Simulation summary

HSE06 gives Zr substituting for W (next to 1 Ge and 9 Si) in W3MoGeSi7 (Imm2) (1 in 9) (remark: doubtful: it includes the strain energy of another functional's geometry) a ΔE$_{sub}$ of 0.6 eV. PBEsol predicts that the Li$_\text{Ti}$ defect (12-fold site) in Ti$_5$Se$_4$ (No. 87) (1 in 15) has a ΔE$_{sub}$ of 0.8 eV. rev-vdW-DF2 gives the Cl$_\text{Se}$ defect (site 1 of 2) in MoNb$_2$Se$_2$Te$_4$ (No. 156) (1 in 8) (remark: doubtful: it includes the strain energy of another functional's geometry) a ΔE$_{sub}$ of 0.4 eV. HSE06 gives the N$_\text{C}$ defect (next to 4 Si) in SnSi$_5$C$_6$ (No. 21) (1 in 12) (remark: doubtful: it includes the strain energy of another functional's geometry) a ΔE$_{sub}$ of 0.0 eV. r2SCAN+rVV10 gives the Cr$_\text{Si}$ defect in BaSiO$_3$ (No. 19) (1 in 8) a ΔE$_{sub}$ of 3.3 eV. PBEsol predicts that Mo substituting for Ca in Ca2SnO4 (Pbam) (1 in 8) has a ΔE$_{sub}$ of 6.3 eV. r2SCAN+rVV10+SOC predicts that the Ge$_\text{Pb}$ defect (site 1 of 2) in SnPb$_3$Se$_4$ (No. 31) (1 in 12) (remark: doubtful: it includes the strain energy of another functional's geometry) has a ΔE$_{sub}$ of 0.9 eV. r2SCAN gives Cd substituting for Cu in YCuF6 (R-3) (1 in 4) a ΔE$_{sub}$ of 0.5 eV. r2SCAN predicts that the Ge$_\text{Ir}$ defect in B2 AlIr (1 in 16) has a ΔE$_{sub}$ of 3.7 eV. MACE-MPA-0 (machine-learned potential) predicts that Au substituting for Fe in FeRh6Pt (P4/mmm) (1 in 4) has a ΔE$_{sub}$ of 0.8 eV. r2SCAN gives the Ge$_\text{Al}$ defect (site 1 of 2) in AlGa$_2$As$_3$ (No. 146) (1 in 8) (remark: doubtful) a ΔE$_{sub}$ of 2.1 eV. mBEEF predicts that the Ti$_\text{Hg}$ defect in zinc-blende HgSe (No. 216) (1 in 16) (remark: doubtful: it includes the strain energy of another functional's geometry) has a ΔE$_{sub}$ of -1.3 eV.